Computed values

| crystal | symmetry | functional | result | experiment |
|---|---|---|---|---|
| Rb₂Sn₂O₃ | R3̄m, #166 | vdW-DF-cx | density 4.72 g/cm³; energy above competing phases -51 meV/atom | - |
| yttrium orthoaluminate (YAlO₃) | R3̄c, #167 | BEEF-vdW | density 5.22 g/cm³ | YAlO3 (orthorhombic, Pnma): density = 5.35 g/cm³ (single crystal, undoped) |
| Ba₃Tm₂O₅Cl₂ | I4/mmm, #139 | r2SCAN | density 6.33 g/cm³; energy above competing phases -8 meV/atom | - |
| Bi₂ThO₄S | R3̄m, #166 | r2SCAN+rVV10 | density 9.17 g/cm³; energy above competing phases 40 meV/atom; cohesive energy 5.49 eV/atom | - |
| BaPd2Ge | Pmmn | r2SCAN | density 7.43 g/cm³; energy above competing phases 23 meV/atom; cohesive energy 4.24 eV/atom; states at Fermi level 0.38 per eV per atom | - |
| rock salt magnesium selenide | Fm3̄m, #225 | r2SCAN | density 4.18 g/cm³; cohesive energy 3.58 eV/atom | density = 4.2 g/cm³ (rock salt); MgSe (phase not stated): cohesive energy = 662 kJ/mol (heats of formation) |
| CrMn₃NiSb₄ | Pm, #6 | r2SCAN | density 6.96 g/cm³; energy above competing phases 78 meV/atom; cohesive energy 3.30 eV/atom; states at Fermi level 0.33 per eV per atom | - |
| ThRh₂Si₂ | I4/mmm, #139 | r2SCAN | density 9.62 g/cm³; energy above competing phases -65 meV/atom; cohesive energy 6.37 eV/atom; states at Fermi level 0.54 per eV per atom | - |
| NdNiSb | P6₃mc, #186 | r2SCAN | density 7.94 g/cm³; states at Fermi level 0.368 per eV per atom | - |
| La3Al | Pm-3m | r2SCAN+rVV10 | density 6.06 g/cm³; energy above competing phases 38 meV/atom; cohesive energy 4.33 eV/atom; states at Fermi level 1.41 per eV per atom | density = 5.576 g/cm³ (cubic, X-ray density) |
| Ca₂Ir₃Si | R3̄m, #166 | r2SCAN | density 11.02 g/cm³; energy above competing phases 59 meV/atom; cohesive energy 5.73 eV/atom; states at Fermi level 0.56 per eV per atom | - |
| Ca₅YPt₂ | P1̄, #2 | r2SCAN | density 4.57 g/cm³; energy above competing phases 20 meV/atom; cohesive energy 3.89 eV/atom; states at Fermi level 0.62 per eV per atom | - |
| α-titanium nitride iodide | - | vdW-DF3-opt2 | density 5.06 g/cm³; energy above competing phases 28 meV/atom; states at Fermi level 0.02 per eV per atom | - |
| CaPtAl₂ | Cmcm, #63 | PBE | density 5.97 g/cm³; energy above competing phases -24 meV/atom; cohesive energy 4.43 eV/atom; states at Fermi level 0.41 per eV per atom | - |
| IrTaO4 | P21212 | r2SCAN | density 10.98 g/cm³; cohesive energy 6.46 eV/atom | - |
| Ba2Si | Pnma | PBE | density 4.35 g/cm³; energy above competing phases -20 meV/atom; cohesive energy 3.11 eV/atom; states at Fermi level 0.02 per eV per atom | - |
| Mg2PdAg | P4/mmm | r2SCAN+rVV10 | density 6.55 g/cm³; energy above competing phases 1 meV/atom; cohesive energy 3.26 eV/atom; states at Fermi level 0.32 per eV per atom | - |
| Y₂Co | I4/mcm, #140 | r2SCAN | density 5.40 g/cm³; energy above competing phases 85 meV/atom; cohesive energy 4.32 eV/atom; states at Fermi level 0.81 per eV per atom | - |
| Ti₂NbMo₂Cu₃ | P4/mmm, #123 | r2SCAN | density 8.10 g/cm³; energy above competing phases 47 meV/atom; cohesive energy 4.93 eV/atom; states at Fermi level 0.49 per eV per atom | - |
| sodium thioarsenate (Na₃AsS₄) | P4̄2₁c, #114 | r2SCAN | density 2.56 g/cm³; energy above competing phases -31 meV/atom; cohesive energy 3.17 eV/atom | - |
| Hf₃Mo₂C₄ | R3̄m, #166 | r2SCAN | density 11.52 g/cm³; energy above competing phases 39 meV/atom; cohesive energy 7.48 eV/atom; states at Fermi level 0.30 per eV per atom | - |
| RbBaH₃ | P4/nmm, #129 | r2SCAN | density 3.44 g/cm³; energy above competing phases 27 meV/atom; cohesive energy 2.42 eV/atom | - |
| ThP2 | P21/m | r2SCAN+rVV10 | density 7.36 g/cm³; cohesive energy 5.72 eV/atom; states at Fermi level 0.186 per eV per atom | - |
| uranyl divanadate (U₂V₂O₁₁) | C2/m, #12 | r2SCAN+rVV10 | density 6.62 g/cm³; energy above competing phases 80 meV/atom; cohesive energy 6.37 eV/atom | U2V2O11 (monoclinic): density = 5.6 g/cm³ (experimental density) |
| Ba2Sc2O5 | Ima2 | r2SCAN | density 5.03 g/cm³; energy above competing phases 33 meV/atom; cohesive energy 6.33 eV/atom | - |
| cobalt monoboride (CoB) | Pnma, #62 | r2SCAN | density 7.67 g/cm³; energy above competing phases -134 meV/atom; cohesive energy 5.75 eV/atom; states at Fermi level 0.11 per eV per atom | density = 7.25 g/cm³ (single crystal, 291 K, specific gravity) |
| B2 NiGa | Pm-3m | r2SCAN | density 8.95 g/cm³; cohesive energy 4.11 eV/atom; states at Fermi level 0.40 per eV per atom | - |
| defect chalcopyrite cadmium gallium selenide | - | r2SCAN+rVV10 | density 5.28 g/cm³; energy above competing phases -18 meV/atom; cohesive energy 3.33 eV/atom | density = 5.32 g/cm³ (defect chalcopyrite) |
| Rb₂GeTeO₆ | P3̄1c, #163 | r2SCAN | density 5.03 g/cm³; cohesive energy 4.07 eV/atom | - |
| CoNbO₄ | C2/m, #12 | r2SCAN+U | density 5.08 g/cm³; energy above competing phases 48 meV/atom | - |
| BaMg₂Sb₂ | Pnma, #62 | r2SCAN | density 4.48 g/cm³; energy above competing phases 43 meV/atom; cohesive energy 3.04 eV/atom | BaMg2Sb2 (Al2CaSi2 type, P-3m1): density = 4.47 g/cm³ (X-ray density) |
| ErCo₂B₂ | I4/mmm, #139 | r2SCAN | density 8.95 g/cm³; energy above competing phases -39 meV/atom; states at Fermi level 0.30 per eV per atom | - |